Computed values

| Crystal | Symmetry | Theory | RI (long-wavelength limit) | Optical dielectric constant | Real refractive index (589 nm) | Constringence | Direct absorption onset at α = 1 μm⁻¹ [eV] | Theoretical absorption onset energy minus bandgap [eV] |
|---|---|---|---|---|---|---|---|---|
| lithium aluminum nitride | Ia-3 | r2SCAN shifted to the HSE06 gap | 2.00 | 4.02 | 2.05 | 29 | 4.51 | 0.36 |